Task: estimate the r²SCAN result for EuBe2Si2O7 in C2, no. 5 (remark: the magnetic order is undecided).
Answer: net spin moment 0.58 Bohr magnetons per atom

Task: estimate the PBEsol+U+V result for Na5FeO3 in Cmc2_1, no. 36 (element: Fe).
Answer: mean linear-response U 7.95 eV, metal–ligand Hubbard ⟨V⟩ (LR) 0.83 eV and fraction of d character at the top of the valence band in PBEsol+U+V 27 %

Task: estimate the HSE result for CsBaBr3 in Cmcm, no. 63.
Answer: computed minimum direct band gap 5.71 eV

Task: estimate the r²SCAN result for TaWRe in Cmmm, no. 65.
Answer: volume 16.1 Å^3/atom

Task: estimate the r2SCAN+rVV10 result for Ni3Tl in I4/mmm.
Answer: computed VBM–CBM gap 0.00 eV

Q: What does r2SCAN+U give for ZnCo2O3 in Cmc2_1, no. 36?
A: The theoretical density is 5.37 g/cm3 and the energy above the lowest-energy combination of other phases is 3 meV/atom.

Q: What does r²SCAN give for Cu3Fe3Ge2S10 in P1, no. 1?
A: The net spin moment is 0.00 Bohr magnetons per atom.

Task: estimate the r2SCAN+rVV10 result for CaB2O4 in C2/c, no. 15.
Answer: incompressibility 88 GPa

Q: What does r2SCAN+U give for LaCrMoO6 in C2/m, no. 12?
A: The net spin moment is 0.00 Bohr magnetons per atom.

Task: estimate the r2SCAN+U result for LiFe5O8 in F-43m, no. 216.
Answer: computed VBM–CBM gap 1.56 eV
Experiment gives Li0.5Fe2.5O4 (alloy) an optical gap of 2.4 eV (absorption edge, (111) epitaxial film on sapphire).

Q: What does r2SCAN linear response give for CaFeTc2O6 in P4_2/nmc, no. 137?
A: The linear-response Curie–Weiss temperature ΘCW is -547 K.

Task: estimate the r²SCAN result for ZrCu2Cd in Fm-3m, no. 225.
Answer: computed VBM–CBM gap 0.00 eV

Q: What does r²SCAN give for LaCoC in P6_3/mmc, no. 194?
A: The computed minimum direct band gap is 0.62 eV.

Task: estimate the HSE result for Ba3Ta2O8 in R-3m, no. 166.
Answer: computed VBM–CBM gap 6.06 eV

Task: estimate the r²SCAN result for LaPt3S4 in Pm-3n.
Answer: theoretical density 9.28 g/cm3, atomization energy per atom 5.18 eV/atom and total density of states (TDOS) at EF 0.452 per eV per atom

Q: What does r2SCAN+U+rVV10 give for NaMnF4 in C2/m, no. 12?
A: The heat of formation is -2.89 eV/atom.

Task: estimate the GGA-PBE result for Sc2IrPt in Fm-3m, no. 225.
Answer: heat of formation -1.10 eV/atom

Task: estimate the GGA-PBE result for RbMnCrF6 in Imma.
Answer: theoretical density 3.44 g/cm3, energy above the lowest-energy combination of other phases -18 meV/atom and atomization energy per atom 4.38 eV/atom
Measurements on RbMnCrF6 (cubic, Fd-3m) find a density of 3.768 g/cm³ (X-ray density).

Q: What does r²SCAN give for KCuFeSe2 in Cccm?
A: The maximum local moment m_max is 3.28 μB, the saturation magnetization is 0.00 T and the energetic preference for ferromagnetism over the lowest-lying alternative ordering is -26 meV per magnetic atom.

Task: estimate the HSE06, on the structure from r2SCAN+rVV10, of the electrons alone result for Li3BN2 in C2/m, no. 12.
Answer: HSE06 refractive index 1.893 and birefringence at the HSE06 level 0.303

Task: estimate the r2SCAN+D3 result for Sr3V2O8 in R-3m, no. 166.
Answer: theoretical density 4.54 g/cm3 and energy above the lowest-energy combination of other phases -107 meV/atom

Task: estimate the r2SCAN+rVV10 result for Fr2KScBr6 in Fm-3m, no. 225.
Answer: net spin moment 0.00 Bohr magnetons per atom

Task: estimate the r2SCAN+rVV10 result for MoRe2Se4 in P-1, no. 2.
Answer: volume 21.1 Å^3/atom

Task: estimate the r2SCAN+D4 result for PtXeF6 in P-1.
Answer: theoretical density 5.46 g/cm3 and energy above the lowest-energy combination of other phases 6 meV/atom